According to PBEsol, rhombohedral CsK3BeBi2 [R3m, no. 160] (remark: doubtful) has a mean electronic dielectric constant ε∞ of 5.695 and an isotropically averaged refractive index n(λ → ∞) of 2.386.
At the SG4 level, trigonal CaBiAsO6 [P312, no. 149] (+0.5% biaxial strain parallel to (11-20)) shows a mean electronic dielectric constant ε∞ of 4.242 and an isotropically averaged refractive index n(λ → ∞) of 2.060.
According to PBEsol, K3AlP2 [Ibam] (+2.4% biaxial strain in the (001) plane) (remark: doubtful) has a mean electronic dielectric constant ε∞ of 6.088 and an isotropically averaged refractive index n(λ → ∞) of 2.467.
At the PBEsol level, Cd3BeS3Te [R3m] (remark: doubtful) shows a mean electronic dielectric constant ε∞ of 6.988 and an isotropically averaged refractive index n(λ → ∞) of 2.643.
At the r2SCAN level, trigonal Ac2PH2Br [P-3m1, no. 164] shows a mean electronic dielectric constant ε∞ of 6.500 and an isotropically averaged refractive index n(λ → ∞) of 2.550.
At the PBEsol level, tetragonal Sr3ZnN2O [P4/mmm, no. 123] (remark: doubtful) shows a mean electronic dielectric constant ε∞ of 5.752, a directionally averaged lattice thermal conductivity κL at room temperature of 5.124 W/(m K), a κ_lat ⊥ c at room temperature of 5.157 W/(m K), a phonon thermal conductivity along the c-axis at room temperature of 5.057 W/(m K), a direction-averaged lattice contribution to the thermal conductivity at room temperature with every element isotopically pure of 5.202 W/(m K) and an isotropically averaged refractive index n(λ → ∞) of 2.398.
According to PBEsol, CdZn3S2Se2 [Amm2] (remark: doubtful) has a mean electronic dielectric constant ε∞ of 6.897, a directionally averaged lattice thermal conductivity κL at room temperature of 8.187 W/(m K), a direction-averaged lattice contribution to the thermal conductivity at room temperature with every element isotopically pure of 8.445 W/(m K) and an isotropically averaged refractive index n(λ → ∞) of 2.626.
According to PBEsol+U, trigonal Zn3Zr2TiN6 [P31m, no. 157] has a mean electronic dielectric constant ε∞ of 9.373, an isotropically averaged refractive index n(λ → ∞) of 3.062 and an optical birefringence (extraordinary minus ordinary) of -0.436.
According to PBEsol+D3(BJ), tetragonal Ba2BeN2 [I4/mmm, no. 139] (uniaxially strained by +0.75% along [100]) (remark: doubtful) has a mean electronic dielectric constant ε∞ of 6.848 and an isotropically averaged refractive index n(λ → ∞) of 2.617.
According to PBEsol, tetragonal LiAgGa2S4 [I-42m, no. 121] has a mean electronic dielectric constant ε∞ of 6.092 and an isotropically averaged refractive index n(λ → ∞) of 2.468.
According to r2SCAN, trigonal SrAs2O6 [P-31m, no. 162] has a mean electronic dielectric constant ε∞ of 3.265, an isotropically averaged refractive index n(λ → ∞) of 1.807 and an optical birefringence (extraordinary minus ordinary) of -0.155.
At the r2SCAN level, orthorhombic Y2ScInN4 [Cmmm, no. 65] (under 2 GPa) (remark: doubtful) shows a mean electronic dielectric constant ε∞ of 8.544 and an isotropically averaged refractive index n(λ → ∞) of 2.923.